Simulation summary

| Compound | Space group | Case | Method | Remark | Result | observed |
|---|---|---|---|---|---|---|
| LaAuO2 | P2/c | - | MACE-MPA-0+D3(BJ) (machine-learned potential) | - | atomic volume 18.0 Å³/atom | - |
| K2CuC2O6 | Fdd2 | at 6 GPa | GW (G₀W₀@r2SCAN) | - | calculated Eg 4.74 eV | - |
| NpAsS | P4/nmm | +1.5% biaxial strain in the (001) plane | r2SCAN+SOC | - | electronic DOS in a window of about ±0.2 eV centered on the Fermi energy 0.679 states/eV per atom; largest on-site spin moment 3.538 Bohr magnetons; max. abs. orbital moment on a single atom 1.430 Bohr magnetons | - |
| AgAuGeO2 | C2/c | - | DFT-PBEsol | doubtful | electron effective mass m* 0.55 mₑ | - |
| TiNi4Au | F-43m | pressure: 10 GPa | MGGAC | - | electronic DOS in a window of about ±0.2 eV centered on the Fermi energy 0.576 states/eV per atom | - |
| Zr4PtGa | I422 | - | DFT-PBEsol | - | electronic DOS in a window of about ±0.2 eV centered on the Fermi energy 1.001 states/eV per atom | - |
| LaMnSb2 | P4/nmm | - | DFT (LDA) | - | calculated Eg 0.00 eV | - |
| LaAlP2O6 | R-3m | pressure: 5 GPa | MACE-MPA-0+D3(BJ) (machine-learned potential) | - | atomic volume 11.2 Å³/atom | - |
| C7H5Cl2NO2 | P-1 | - | rVV10 | - | lowest Γ-point phonon frequency excluding acoustic modes (imaginary reported as negative) 35.50 cm^-1 | - |
| SrCuNiP2 | F222 | I-4m2 order | optB88-vdW | - | electronic DOS in a window of about ±0.4 eV centered on the Fermi energy 0.333 states/eV per atom | - |
| CaZn3O4 | P1 | - | DFT-PBEsol | - | atomic volume 13.0 Å³/atom | - |
| Cr3Co | Pm-3n | under uniaxial strain of +1.6% in the [001] direction | DFT (r2SCAN) | doubtful | M_orb for the most magnetic atomic species 0.063 Bohr magnetons; strain energy per atom 3.946 meV per atom; uniaxial tensile stress (negative in compression) 6.918 GPa | - |
| YAuOS | Cmme | (001) in-plane biaxial strain of -1% | PET-OMat-S+D3(BJ) (machine-learned potential) | - | atomic volume 17.0 Å³/atom | - |
| ReFe4Co4Ni | P4mm | - | DFT (r2SCAN) | - | magnetic moment 1.94 μB/atom | - |
| LiSc2BiO6 | R3 | - | HISS | - | calculated direct band gap 4.785 eV; orientationally averaged effective hole mass (harmonic average) 1.884 mₑ | - |
| Sc4RuPd2Zn | R-3m | - | hybrid DFT (HSE06) | - | atomic volume 17.7 Å³/atom | - |
| Y3TiO | Pm-3m | fixed Y3ZrO cell | LAK | - | electronic DOS in a window of about ±0.2 eV centered on the Fermi energy 0.769 states/eV per atom; spin polarization near the Fermi level -31.36 %; largest on-site spin moment 1.450 Bohr magnetons | - |
| Sc2AsSb | Imma | - | rMS-RPBEl | doubtful: it includes the strain energy of another functional's geometry | configurational energy (P4/mmm ordering taken as zero) -24.25 meV per atom | - |
| Lu2ScAlO6 | C2/m | under uniaxial strain of +3% in the [010] direction | r2SCAN+D3(BJ)-ATM | - | calculated Eg 4.48 eV | - |
| CoCuAl | I4mm | - | MACE-MPA-0 (machine-learned potential) | - | stiffness matrix element C44 112.7 GPa; Poisson's ratio νH in the Hill approximation 0.314; polycrystalline P-wave velocity 5.813 km/s; transverse sound velocity vt of the polycrystalline aggregate 3.028 km/s; ΘD (elastic) 442.9 K | - |
| MoCr3Al2C2 | P3m1 | - | DFT (r2SCAN) | - | bulk modulus B0 205 GPa | - |
| ZrSe3 | P21/m | - | v2-sregTM | - | calculated Eg 0.64 eV | optical gap 1.25 eV (ZrSe3 type) |
| LuBiO4 | P2/c | - | DFT-PBEsol | - | E_form -2.09 eV/atom | - |
| NpGe3 | P4/mmm | - | DFT (r2SCAN) | - | electronic DOS in a window of about ±0.4 eV centered on the Fermi energy 0.651 states/eV per atom; largest on-site spin moment 3.408 Bohr magnetons | - |